Computed values

Task: estimate the r²SCAN+U ΔSCF result for Ga3O14SbSi2Sr3 [P321].
Answer: Stokes shift energy of trivalent cerium 0.32 eV